Relaxed structures from a DFT study of Si on Ni's site at the 1/2⟨110⟩ edge dislocation in Ni (Fm-3m)

They can include metastable forms and reference structures, such as a clean host or a free molecule. Learned potentials proposed many of the starting structures, and made any amorphous part.

The defect in the dipole's cell (Ni743Si, net moment 475.8 μB), relaxed in RPBE with the first 504 atoms held:
744
Lattice="39.1815 0 0 0.065 24.6281 2.177 0 0 8.7077" pbc="T T T"
Ni 5.108 1.244 0.644
Ni 7.734 1.296 0.631
Ni 10.379 1.299 0.629
Ni 13.014 1.258 0.639
Ni 28.683 6.847 0.636
Ni 23.668 6.92 0.636
Ni 26.174 6.865 0.636
Ni 31.193 6.863 0.636
Ni 33.701 6.915 0.635
Ni 21.172 7.009 0.636
Ni 36.202 7.001 0.634
Ni 18.698 7.128 0.649
Ni 38.684 7.111 0.64
Ni 31.269 0.728 0.726
Ni 33.866 0.796 0.716
Ni 36.464 0.9 0.699
Ni 18.248 1.038 0.679
Ni 39.068 1.021 0.682
Ni 2.495 1.144 0.663
Ni 15.633 1.165 0.658
Ni 1.95 7.242 0.672
Ni 16.267 7.271 0.694
Ni 4.35 7.377 0.751
Ni 13.881 7.39 0.792
Ni 6.726 7.414 0.866
Ni 9.112 7.386 0.933
Ni 11.504 7.396 0.901
Ni 17.029 3.124 1.344
Ni 3.725 3.226 1.322
Ni 14.4 3.247 1.309
Ni 6.372 3.305 1.284
Ni 9.052 3.316 1.261
Ni 11.738 3.307 1.273
Ni 24.807 2.797 1.403
Ni 27.382 2.752 1.409
Ni 29.956 2.751 1.409
Ni 32.53 2.794 1.404
Ni 22.227 2.881 1.39
Ni 35.106 2.874 1.392
Ni 19.637 2.994 1.37
Ni 37.691 2.981 1.375
Ni 1.107 3.103 1.352
Ni 29.931 8.911 1.356
Ni 32.411 8.943 1.363
Ni 34.887 9.013 1.372
Ni 37.35 9.117 1.386
Ni 0.614 9.246 1.412
Ni 17.6 9.268 1.424
Ni 34.765 15.207 1.408
Ni 3.046 9.382 1.454
Ni 15.171 9.404 1.471
Ni 5.475 9.473 1.51
Ni 12.743 9.474 1.529
Ni 37.196 15.342 1.452
Ni 0.458 15.472 1.48
Ni 2.919 15.581 1.495
Ni 5.393 15.655 1.505
Ni 7.874 15.692 1.512
Ni 10.355 15.694 1.513
Ni 12.835 15.663 1.506
Ni 7.901 9.487 1.557
Ni 10.321 9.48 1.565
Ni 7.706 5.32 1.839
Ni 10.4 5.315 1.826
Ni 4.979 5.29 1.928
Ni 13.115 5.297 1.888
Ni 18.449 5.08 2.047
Ni 2.304 5.186 2.016
Ni 15.824 5.208 1.991
Ni 26.131 4.813 2.101
Ni 28.675 4.793 2.104
Ni 31.219 4.811 2.102
Ni 23.583 4.872 2.093
Ni 33.765 4.868 2.095
Ni 21.026 4.964 2.076
Ni 36.318 4.956 2.081
Ni 38.884 5.065 2.058
Ni 33.618 11.035 2.101
Ni 36.073 11.129 2.122
Ni 38.519 11.255 2.146
Ni 6.521 23.87 2.143
Ni 9.123 23.899 2.14
Ni 11.729 23.88 2.143
Ni 1.777 11.389 2.175
Ni 4.22 11.498 2.208
Ni 13.998 11.509 2.219
Ni 6.668 11.551 2.242
Ni 35.863 17.345 2.189
Ni 38.304 17.478 2.225
Ni 1.602 17.592 2.234
Ni 4.101 17.68 2.233
Ni 6.608 17.737 2.232
Ni 11.627 17.743 2.233
Ni 9.118 17.758 2.233
Ni 32.679 23.351 2.227
Ni 35.293 23.446 2.207
Ni 37.903 23.568 2.189
Ni 1.325 23.69 2.171
Ni 3.924 23.797 2.155
Ni 14.329 23.814 2.152
Ni 9.111 11.559 2.261
Ni 11.552 11.55 2.251
Ni 1.19 1.083 2.85
Ni 16.941 1.103 2.846
Ni 3.801 1.199 2.83
Ni 14.324 1.217 2.825
Ni 6.419 1.277 2.813
Ni 9.055 1.302 2.806
Ni 11.7 1.285 2.81
Ni 29.938 6.85 2.813
Ni 24.92 6.888 2.813
Ni 27.428 6.852 2.813
Ni 32.447 6.885 2.813
Ni 22.418 6.961 2.812
Ni 34.953 6.954 2.812
Ni 19.931 7.065 2.817
Ni 37.446 7.053 2.812
Ni 0.732 7.174 2.829
Ni 17.476 7.196 2.843
Ni 34.812 13.142 2.85
Ni 29.968 0.711 2.905
Ni 32.568 0.757 2.899
Ni 35.164 0.845 2.885
Ni 37.765 0.959 2.868
Ni 3.156 7.313 2.882
Ni 15.07 7.342 2.914
Ni 37.253 13.266 2.881
Ni 0.512 13.399 2.909
Ni 2.961 13.516 2.931
Ni 5.305 19.762 2.947
Ni 7.85 19.805 2.942
Ni 10.393 19.809 2.942
Ni 12.938 19.773 2.947
Ni 5.539 7.412 2.986
Ni 12.693 7.405 3.028
Ni 5.42 13.593 2.951
Ni 7.882 13.627 2.967
Ni 10.342 13.628 2.97
Ni 12.802 13.6 2.956
Ni 36.792 19.465 3.01
Ni 0.195 19.583 2.977
Ni 2.755 19.685 2.958
Ni 7.917 7.398 3.088
Ni 10.31 7.385 3.107
Ni 34.149 19.347 3.078
Ni 7.709 3.316 3.446
Ni 10.396 3.313 3.439
Ni 38.988 3.041 3.541
Ni 18.335 3.058 3.535
Ni 2.413 3.166 3.515
Ni 15.718 3.189 3.505
Ni 5.044 3.275 3.48
Ni 13.074 3.287 3.467
Ni 31.171 8.923 3.536
Ni 33.65 8.973 3.544
Ni 28.669 2.746 3.586
Ni 23.518 2.835 3.574
Ni 26.095 2.769 3.584
Ni 31.243 2.767 3.585
Ni 33.817 2.83 3.576
Ni 20.934 2.935 3.558
Ni 36.397 2.925 3.561
Ni 36.121 9.061 3.555
Ni 38.576 9.179 3.574
Ni 1.832 9.315 3.608
Ni 16.385 9.34 3.623
Ni 35.98 15.273 3.609
Ni 38.416 15.409 3.645
Ni 3.975 21.765 3.647
Ni 6.55 21.832 3.638
Ni 11.697 21.841 3.638
Ni 14.274 21.78 3.647
Ni 9.123 21.859 3.636
Ni 4.26 9.437 3.658
Ni 13.957 9.45 3.677
Ni 6.689 9.487 3.714
Ni 9.111 9.482 3.743
Ni 11.531 9.481 3.729
Ni 1.686 15.53 3.666
Ni 4.155 15.623 3.677
Ni 6.633 15.678 3.686
Ni 9.115 15.697 3.69
Ni 11.595 15.683 3.687
Ni 35.373 21.423 3.711
Ni 37.983 21.548 3.684
Ni 1.394 21.666 3.663
Ni 9.055 5.318 4.001
Ni 11.751 5.312 4.023
Ni 6.346 5.315 4.052
Ni 14.48 5.262 4.12
Ni 19.742 5.019 4.241
Ni 37.598 5.008 4.248
Ni 0.997 5.125 4.218
Ni 17.145 5.144 4.201
Ni 3.63 5.245 4.156
Ni 24.858 4.838 4.275
Ni 27.404 4.798 4.28
Ni 29.947 4.797 4.28
Ni 32.491 4.835 4.277
Ni 22.306 4.915 4.263
Ni 35.04 4.909 4.266
Ni 32.387 11.005 4.269
Ni 34.847 11.077 4.288
Ni 37.297 11.19 4.31
Ni 0.557 11.322 4.337
Ni 34.66 17.274 4.329
Ni 2.625 23.747 4.339
Ni 5.222 23.839 4.325
Ni 15.63 23.765 4.337
Ni 7.821 23.89 4.318
Ni 10.426 23.895 4.318
Ni 13.029 23.852 4.323
Ni 2.998 11.449 4.368
Ni 5.444 11.532 4.402
Ni 12.774 11.536 4.413
Ni 15.22 11.467 4.377
Ni 7.89 11.559 4.431
Ni 10.331 11.557 4.436
Ni 37.078 17.414 4.389
Ni 0.359 17.538 4.409
Ni 2.849 17.64 4.411
Ni 5.354 17.713 4.409
Ni 12.881 17.723 4.41
Ni 7.863 17.752 4.409
Ni 10.373 17.755 4.41
Ni 33.986 23.393 4.394
Ni 36.598 23.506 4.375
Ni 39.206 23.63 4.357
Ni 18.248 1.038 5.032
Ni 39.068 1.021 5.036
Ni 2.495 1.144 5.017
Ni 5.109 1.244 4.998
Ni 15.633 1.165 5.012
Ni 7.734 1.296 4.985
Ni 10.379 1.299 4.983
Ni 13.014 1.258 4.993
Ni 28.683 6.847 4.99
Ni 23.668 6.92 4.989
Ni 26.174 6.865 4.99
Ni 31.193 6.863 4.99
Ni 33.701 6.915 4.989
Ni 21.172 7.009 4.99
Ni 36.202 7.001 4.988
Ni 18.698 7.128 5.003
Ni 38.684 7.111 4.994
Ni 1.95 7.242 5.026
Ni 16.267 7.271 5.048
Ni 33.589 13.097 5.01
Ni 36.033 13.2 5.043
Ni 31.269 0.728 5.08
Ni 33.866 0.796 5.069
Ni 36.464 0.9 5.053
Ni 4.35 7.376 5.105
Ni 13.881 7.39 5.146
Ni 38.473 13.333 5.073
Ni 1.735 13.461 5.097
Ni 4.189 13.56 5.118
Ni 6.651 13.615 5.137
Ni 9.112 13.63 5.148
Ni 11.572 13.618 5.142
Ni 14.032 13.571 5.123
Ni 1.477 19.636 5.143
Ni 4.031 19.727 5.128
Ni 6.578 19.788 5.12
Ni 9.122 19.812 5.119
Ni 11.665 19.796 5.121
Ni 6.726 7.414 5.22
Ni 35.48 19.403 5.214
Ni 38.089 19.525 5.168
Ni 9.112 7.386 5.287
Ni 11.504 7.395 5.255
Ni 6.372 3.305 5.638
Ni 9.051 3.316 5.615
Ni 11.738 3.307 5.626
Ni 22.227 2.881 5.744
Ni 35.106 2.874 5.746
Ni 19.637 2.994 5.724
Ni 37.691 2.981 5.728
Ni 1.107 3.103 5.706
Ni 17.029 3.124 5.698
Ni 3.725 3.226 5.675
Ni 14.4 3.247 5.663
Ni 29.931 8.911 5.71
Ni 32.411 8.943 5.716
Ni 34.887 9.013 5.726
Ni 37.35 9.117 5.739
Ni 24.807 2.797 5.757
Ni 27.382 2.752 5.762
Ni 29.956 2.751 5.763
Ni 32.53 2.794 5.758
Ni 0.614 9.246 5.765
Ni 17.6 9.268 5.778
Ni 3.046 9.382 5.808
Ni 15.171 9.404 5.825
Ni 34.765 15.207 5.761
Ni 37.196 15.342 5.806
Ni 0.458 15.472 5.834
Ni 2.919 15.581 5.849
Ni 0.1 21.609 5.85
Ni 2.686 21.719 5.832
Ni 5.263 21.803 5.819
Ni 12.985 21.815 5.818
Ni 7.837 21.851 5.813
Ni 10.41 21.855 5.814
Ni 5.475 9.473 5.864
Ni 7.901 9.487 5.911
Ni 10.321 9.48 5.919
Ni 12.743 9.474 5.883
Ni 5.393 15.655 5.858
Ni 7.874 15.692 5.866
Ni 10.355 15.694 5.867
Ni 12.835 15.663 5.86
Ni 34.06 21.365 5.905
Ni 36.681 21.485 5.874
Ni 7.706 5.32 6.193
Ni 10.4 5.315 6.18
Ni 13.115 5.297 6.241
Ni 15.824 5.208 6.345
Ni 4.98 5.29 6.282
Ni 23.583 4.872 6.447
Ni 33.765 4.868 6.449
Ni 21.026 4.964 6.43
Ni 36.318 4.956 6.435
Ni 18.449 5.08 6.401
Ni 38.884 5.065 6.412
Ni 2.304 5.186 6.37
Ni 26.131 4.813 6.455
Ni 28.675 4.793 6.458
Ni 31.219 4.811 6.456
Ni 33.618 11.035 6.455
Ni 36.073 11.129 6.476
Ni 38.519 11.255 6.5
Ni 1.777 11.389 6.529
Ni 35.863 17.345 6.543
Ni 37.903 23.568 6.542
Ni 1.325 23.69 6.525
Ni 3.924 23.797 6.508
Ni 14.329 23.814 6.506
Ni 6.521 23.87 6.497
Ni 9.123 23.899 6.494
Ni 11.729 23.88 6.496
Ni 4.22 11.498 6.562
Ni 13.998 11.509 6.572
Ni 6.668 11.551 6.596
Ni 9.111 11.559 6.614
Ni 11.552 11.55 6.605
Ni 38.304 17.478 6.579
Ni 1.602 17.592 6.588
Ni 4.101 17.68 6.587
Ni 6.608 17.737 6.586
Ni 11.627 17.743 6.587
Ni 9.118 17.758 6.587
Ni 32.679 23.351 6.581
Ni 35.293 23.446 6.561
Ni 35.164 0.845 7.239
Ni 37.765 0.959 7.222
Ni 1.19 1.083 7.204
Ni 16.941 1.103 7.2
Ni 3.801 1.199 7.184
Ni 14.324 1.217 7.179
Ni 6.419 1.277 7.167
Ni 9.056 1.302 7.16
Ni 11.699 1.285 7.164
Ni 29.938 6.85 7.167
Ni 24.92 6.888 7.167
Ni 27.428 6.852 7.167
Ni 32.447 6.885 7.167
Ni 22.418 6.961 7.166
Ni 34.953 6.954 7.166
Ni 19.931 7.065 7.171
Ni 37.446 7.053 7.167
Ni 0.732 7.174 7.183
Ni 17.476 7.196 7.197
Ni 3.156 7.313 7.236
Ni 34.812 13.142 7.204
Ni 37.253 13.266 7.235
Ni 29.968 0.711 7.259
Ni 32.568 0.757 7.253
Ni 15.07 7.342 7.268
Ni 5.539 7.412 7.34
Ni 0.512 13.399 7.263
Ni 2.961 13.516 7.285
Ni 5.42 13.593 7.305
Ni 7.882 13.627 7.321
Ni 10.342 13.628 7.324
Ni 12.802 13.6 7.31
Ni 0.195 19.583 7.331
Ni 2.755 19.685 7.312
Ni 5.305 19.762 7.3
Ni 7.85 19.805 7.296
Ni 10.393 19.809 7.296
Ni 12.938 19.773 7.301
Ni 7.917 7.398 7.442
Ni 12.694 7.405 7.382
Ni 34.149 19.347 7.432
Ni 36.792 19.465 7.364
Ni 10.31 7.385 7.461
Ni 5.044 3.275 7.834
Ni 7.709 3.316 7.8
Ni 10.396 3.314 7.793
Ni 13.074 3.287 7.821
Ni 28.669 2.746 7.94
Ni 23.518 2.835 7.928
Ni 26.095 2.769 7.938
Ni 31.243 2.767 7.939
Ni 33.817 2.83 7.93
Ni 20.934 2.935 7.912
Ni 36.397 2.925 7.915
Ni 38.988 3.041 7.895
Ni 18.335 3.058 7.889
Ni 2.413 3.167 7.869
Ni 15.718 3.19 7.859
Ni 31.171 8.923 7.89
Ni 33.65 8.973 7.898
Ni 36.121 9.061 7.909
Ni 38.576 9.179 7.928
Ni 1.832 9.315 7.962
Ni 16.385 9.34 7.977
Ni 4.26 9.437 8.012
Ni 13.957 9.45 8.031
Ni 35.98 15.273 7.963
Ni 38.416 15.409 7.999
Ni 1.686 15.53 8.02
Ni 4.155 15.623 8.031
Ni 6.633 15.678 8.04
Ni 9.115 15.697 8.045
Ni 11.595 15.683 8.042
Ni 37.984 21.548 8.038
Ni 1.394 21.666 8.017
Ni 3.975 21.765 8.001
Ni 6.55 21.832 7.992
Ni 11.697 21.841 7.992
Ni 14.274 21.78 8.001
Ni 9.123 21.859 7.99
Ni 6.689 9.487 8.068
Ni 9.111 9.482 8.098
Ni 11.531 9.481 8.083
Ni 35.373 21.423 8.065
Ni 6.346 5.315 8.406
Ni 9.054 5.318 8.355
Ni 11.751 5.312 8.377
Ni 3.63 5.245 8.51
Ni 14.48 5.262 8.474
Ni 24.858 4.838 8.629
Ni 27.404 4.798 8.634
Ni 29.947 4.797 8.635
Ni 32.491 4.835 8.631
Ni 22.306 4.915 8.617
Ni 35.04 4.909 8.62
Ni 19.742 5.019 8.595
Ni 37.598 5.008 8.602
Ni 0.997 5.125 8.572
Ni 17.145 5.144 8.556
Ni 32.387 11.005 8.623
Ni 34.847 11.077 8.642
Ni 37.297 11.19 8.664
Ni 0.557 11.322 8.691
Ni 2.998 11.449 8.722
Ni 15.22 11.467 8.731
Ni 34.66 17.274 8.683
Ni 37.078 17.414 8.743
Ni 33.986 23.393 8.749
Ni 36.598 23.506 8.729
Ni 39.206 23.63 8.711
Ni 2.625 23.747 8.694
Ni 5.222 23.839 8.679
Ni 15.63 23.765 8.691
Ni 7.821 23.89 8.672
Ni 10.426 23.895 8.672
Ni 13.029 23.852 8.677
Ni 5.444 11.532 8.757
Ni 12.774 11.536 8.767
Ni 7.89 11.559 8.785
Ni 10.331 11.557 8.79
Ni 0.359 17.538 8.763
Ni 2.85 17.64 8.765
Ni 5.354 17.713 8.763
Ni 12.881 17.723 8.764
Ni 7.863 17.752 8.763
Ni 10.373 17.755 8.764
Ni 33.589 13.097 9.364
Ni 36.033 13.2 9.397
Ni 38.473 13.333 9.427
Ni 1.735 13.461 9.452
Ni 4.189 13.56 9.472
Ni 6.651 13.615 9.491
Ni 9.112 13.63 9.502
Ni 11.572 13.618 9.496
Ni 14.032 13.571 9.477
Ni 38.089 19.525 9.522
Ni 1.477 19.636 9.497
Ni 4.031 19.727 9.482
Ni 6.578 19.788 9.475
Ni 9.121 19.812 9.473
Ni 11.665 19.796 9.475
Ni 35.48 19.403 9.569
Ni 36.681 21.485 10.228
Ni 0.1 21.609 10.204
Ni 2.686 21.719 10.186
Ni 5.263 21.803 10.173
Ni 12.985 21.815 10.173
Ni 7.837 21.851 10.168
Ni 10.41 21.855 10.168
Ni 34.06 21.365 10.259
Ni 26.059 0.73 0.726
Ni 28.665 0.707 0.728
Ni 23.46 0.799 0.715
Ni 20.86 0.908 0.697
Ni 25.06 15.147 1.343
Ni 24.97 8.948 1.363
Ni 27.449 8.914 1.356
Ni 22.498 9.02 1.375
Ni 20.04 9.13 1.393
Ni 32.333 15.127 1.351
Ni 22.638 15.216 1.405
Ni 20.212 15.356 1.453
Ni 17.769 15.489 1.48
Ni 15.308 15.595 1.496
Ni 28.685 17.224 1.929
Ni 26.258 17.234 1.965
Ni 31.081 17.194 1.988
Ni 23.775 11.044 2.102
Ni 26.234 10.992 2.082
Ni 28.694 10.977 2.073
Ni 31.155 10.987 2.083
Ni 21.321 11.138 2.126
Si 23.922 17.192 2.079
Ni 33.462 17.216 2.102
Ni 18.879 11.272 2.151
Ni 16.441 11.41 2.183
Ni 21.586 17.36 2.194
Ni 19.118 17.492 2.227
Ni 16.637 17.608 2.235
Ni 14.136 17.693 2.234
Ni 24.773 23.349 2.228
Ni 27.406 23.31 2.238
Ni 30.052 23.308 2.239
Ni 22.16 23.447 2.207
Ni 19.541 23.582 2.188
Ni 16.932 23.709 2.169
Ni 29.917 13.048 2.787
Ni 22.587 13.149 2.848
Ni 25.032 13.077 2.811
Ni 27.475 13.054 2.784
Ni 32.364 13.067 2.815
Ni 27.361 0.713 2.905
Ni 24.759 0.759 2.9
Ni 22.16 0.851 2.884
Ni 19.557 0.97 2.864
Ni 20.148 13.276 2.881
Ni 17.708 13.417 2.911
Ni 15.26 13.531 2.935
Ni 20.641 19.475 3.018
Ni 18.053 19.599 2.98
Ni 15.49 19.701 2.959
Ni 23.324 19.295 3.086
Ni 26.068 19.322 3.209
Ni 28.732 19.29 3.22
Ni 31.43 19.287 3.179
Ni 26.209 8.927 3.535
Ni 28.689 8.909 3.531
Ni 23.733 8.979 3.545
Ni 26.279 15.13 3.497
Ni 28.696 15.128 3.474
Ni 31.119 15.117 3.501
Ni 23.848 15.166 3.548
Ni 21.267 9.071 3.559
Ni 18.817 9.197 3.583
Ni 33.549 15.157 3.557
Ni 21.415 15.271 3.611
Ni 18.989 15.425 3.644
Ni 16.539 15.546 3.666
Ni 14.072 15.634 3.679
Ni 24.708 21.318 3.75
Ni 32.74 21.32 3.747
Ni 22.078 21.416 3.709
Ni 19.455 21.561 3.686
Ni 16.858 21.683 3.663
Ni 27.399 21.305 3.786
Ni 30.075 21.291 3.78
Ni 27.491 17.225 4.109
Ni 29.892 17.211 4.123
Ni 25.094 17.223 4.157
Ni 32.275 17.189 4.221
Ni 25.004 11.012 4.268
Ni 27.464 10.981 4.252
Ni 29.924 10.977 4.253
Ni 22.547 11.083 4.29
Ni 20.099 11.202 4.314
Ni 17.66 11.343 4.344
Ni 22.726 17.254 4.339
Ni 20.33 17.425 4.39
Ni 17.873 17.554 4.41
Ni 15.384 17.655 4.411
Ni 26.086 23.325 4.412
Ni 28.733 23.308 4.419
Ni 31.369 23.323 4.412
Ni 23.464 23.394 4.395
Ni 20.853 23.51 4.372
Ni 18.236 23.646 4.355
Ni 28.697 13.048 4.959
Ni 23.809 13.1 5.01
Ni 26.254 13.06 4.972
Ni 31.14 13.052 4.976
Ni 21.367 13.206 5.044
Ni 26.06 0.73 5.08
Ni 28.665 0.707 5.082
Ni 23.46 0.8 5.07
Ni 20.858 0.909 5.052
Ni 18.929 13.35 5.074
Ni 16.486 13.479 5.101
Ni 14.213 19.742 5.129
Ni 16.768 19.654 5.145
Ni 21.967 19.403 5.222
Ni 19.343 19.539 5.173
Ni 24.674 19.316 5.334
Ni 32.794 19.306 5.307
Ni 27.394 19.294 5.396
Ni 30.076 19.285 5.387
Ni 24.971 8.947 5.717
Ni 27.449 8.913 5.709
Ni 22.498 9.019 5.729
Ni 20.04 9.13 5.746
Ni 25.064 15.142 5.692
Ni 27.488 15.128 5.655
Ni 29.908 15.12 5.659
Ni 32.334 15.127 5.705
Ni 22.635 15.207 5.762
Ni 20.209 15.354 5.807
Ni 17.768 15.489 5.835
Ni 15.565 21.736 5.831
Ni 15.308 15.595 5.85
Ni 26.048 21.302 5.946
Ni 31.411 21.296 5.943
Ni 23.387 21.367 5.908
Ni 20.763 21.492 5.873
Ni 18.155 21.625 5.85
Ni 28.735 21.293 5.965
Ni 26.305 17.213 6.307
Ni 28.699 17.221 6.28
Ni 31.088 17.193 6.342
Ni 26.234 10.991 6.435
Ni 28.695 10.975 6.427
Ni 31.156 10.987 6.437
Ni 23.929 17.223 6.435
Ni 23.774 11.041 6.456
Ni 21.321 11.138 6.479
Ni 18.879 11.273 6.505
Ni 16.441 11.41 6.537
Ni 33.466 17.216 6.456
Ni 21.543 17.349 6.549
Ni 19.542 23.581 6.541
Ni 16.932 23.709 6.523
Ni 19.108 17.493 6.583
Ni 16.632 17.608 6.589
Ni 14.134 17.693 6.588
Ni 27.406 23.309 6.593
Ni 30.053 23.309 6.594
Ni 24.773 23.351 6.584
Ni 22.157 23.452 6.562
Ni 27.478 13.049 7.138
Ni 29.918 13.047 7.141
Ni 22.161 0.851 7.238
Ni 19.555 0.973 7.219
Ni 22.586 13.146 7.206
Ni 25.033 13.074 7.165
Ni 32.364 13.067 7.169
Ni 20.148 13.279 7.237
Ni 27.361 0.712 7.258
Ni 24.76 0.759 7.253
Ni 17.709 13.418 7.265
Ni 15.26 13.531 7.289
Ni 18.051 19.599 7.334
Ni 15.489 19.701 7.313
Ni 23.298 19.352 7.442
Ni 20.642 19.475 7.368
Ni 26.031 19.291 7.549
Ni 31.429 19.287 7.534
Ni 28.73 19.288 7.575
Ni 26.281 15.121 7.843
Ni 28.698 15.125 7.829
Ni 26.209 8.926 7.889
Ni 28.689 8.909 7.886
Ni 23.733 8.979 7.899
Ni 21.267 9.07 7.913
Ni 18.818 9.198 7.937
Ni 31.12 15.117 7.855
Ni 23.851 15.157 7.895
Ni 33.55 15.157 7.911
Ni 21.426 15.282 7.965
Ni 18.994 15.425 8
Ni 16.541 15.547 8.021
Ni 14.073 15.634 8.032
Ni 19.456 21.562 8.039
Ni 16.858 21.684 8.017
Ni 24.711 21.316 8.107
Ni 27.386 21.293 8.135
Ni 30.073 21.289 8.134
Ni 32.74 21.32 8.101
Ni 22.072 21.43 8.068
Ni 25.128 17.184 8.528
Ni 27.499 17.22 8.462
Ni 29.896 17.211 8.478
Ni 25.004 11.011 8.622
Ni 27.464 10.981 8.606
Ni 29.924 10.978 8.607
Ni 22.547 11.083 8.645
Ni 32.277 17.189 8.575
Ni 20.099 11.202 8.668
Ni 17.66 11.344 8.698
Ni 22.769 17.286 8.699
Ni 20.344 17.425 8.747
Ni 20.848 23.516 8.729
Ni 18.236 23.647 8.709
Ni 17.878 17.554 8.764
Ni 15.386 17.655 8.765
Ni 26.086 23.323 8.766
Ni 28.729 23.304 8.771
Ni 31.368 23.323 8.766
Ni 23.465 23.393 8.751
Ni 26.256 13.057 9.326
Ni 28.696 13.05 9.314
Ni 31.139 13.053 9.33
Ni 23.809 13.107 9.363
Ni 21.364 13.204 9.396
Ni 18.929 13.35 9.428
Ni 16.486 13.479 9.454
Ni 19.341 19.538 9.526
Ni 14.213 19.741 9.483
Ni 16.768 19.653 9.499
Ni 21.942 19.423 9.567
Ni 24.672 19.266 9.695
Ni 27.391 19.294 9.742
Ni 30.073 19.286 9.741
Ni 32.795 19.306 9.661
Ni 27.482 15.135 10.01
Ni 29.905 15.122 10.014
Ni 20.76 21.497 10.232
Ni 18.154 21.625 10.204
Ni 15.564 21.736 10.185
Ni 26.043 21.297 10.302
Ni 28.731 21.292 10.316
Ni 31.411 21.296 10.296
Ni 23.395 21.351 10.263
